{"formula": "CaIr2SiGe", "sg": "I4mm", "case": "-1% biaxial strain in the (100) plane", "xc": "PET-OMat-S (machine-learned potential)", "remark": "without LO-TO splitting", "ω_max(Γ) [1/cm]": 410}
{"formula": "MAX-phase CGaMo₂", "case": "uniaxial [11̄00] strain of +2%", "xc": "PET-OMat-S (machine-learned potential)", "remark": "without LO-TO splitting", "ω_max(Γ) [1/cm]": 586}
{"formula": "Cu₂In₄Ni", "sg": "R3̄m", "case": "biaxial ε∥ = +1%, (0001) plane", "xc": "PET-MAD-S 1.6 (machine-learned potential)", "remark": "without LO-TO splitting", "ω_max(Γ) [1/cm]": 235}
{"formula": "RbICl2", "sg": "P63/mmc", "xc": "GGA-PBEsol", "remark": "without LO-TO splitting", "ω_max(Γ) [1/cm]": 283}
{"formula": "F₄La₂S₂Sr", "sg": "I4/mmm", "case": "biaxial ε∥ = -1%, (001) plane", "xc": "HSE", "remark": "without LO-TO splitting", "ω_max(Γ) [1/cm]": 382}
{"formula": "YHf2N3", "sg": "P-3m1", "case": "-1% uniaxial strain along [0001]", "xc": "HSE", "remark": "without LO-TO splitting", "ω_max(Γ) [1/cm]": 537}
{"formula": "Fe2Si", "sg": "P-3m1", "xc": "HSE", "remark": "doubtful: the cells may be in different spin or electronic states, so their differences needn't come from the stated change; without LO-TO splitting", "ω_max(Γ) [1/cm]": 331}
{"formula": "KSbSe₂", "sg": "C2/c", "xc": "r²SCAN", "remark": "without LO-TO splitting", "ω_max(Γ) [1/cm]": 222}
{"formula": "H₆IrNaPb", "sg": "P3m1", "xc": "PET-OMAD-S (machine-learned potential)", "remark": "without LO-TO splitting", "ω_max(Γ) [1/cm]": 2029}
{"formula": "GeHgIn₂Sr", "sg": "I4mm", "case": "biaxial ε∥ = -2.4%, (110) plane", "xc": "HSE", "remark": "without LO-TO splitting", "ω_max(Γ) [1/cm]": 196}
{"formula": "Ba₂ClGaO₃", "sg": "P4/nmm", "case": "fixed Ba₂ScO₃Cl cell", "xc": "r²SCAN", "remark": "without LO-TO splitting", "ω_max(Γ) [1/cm]": 636}
{"formula": "ordered Mg₀.₅Cd₀.₅Y", "sg": "P4mm", "xc": "PET-OMat-S (machine-learned potential)", "remark": "without LO-TO splitting", "ω_max(Γ) [1/cm]": 181}
{"formula": "Ti4WCo3", "sg": "P4/mmm", "xc": "r²SCAN", "remark": "without LO-TO splitting", "ω_max(Γ) [1/cm]": 331}
{"formula": "Ge2BiGaTe5", "sg": "Cm", "case": "on the lattice of Ge2BiSbTe5", "xc": "GGA-PBEsol", "remark": "doubtful: differences from other cells or methods may come from unequal k-meshes, smearings or other settings; without LO-TO splitting", "ω_max(Γ) [1/cm]": 181}
{"formula": "A15 Mo₃Sn", "sg": "Pm3̄n", "case": "-3% equibiaxial strain in (001), other strain components zero", "xc": "GGA-PBEsol", "remark": "without LO-TO splitting", "ω_max(Γ) [1/cm]": 284}
{"formula": "MgSnTi₂", "sg": "P4/mmm", "xc": "r²SCAN", "remark": "without LO-TO splitting", "ω_max(Γ) [1/cm]": 299}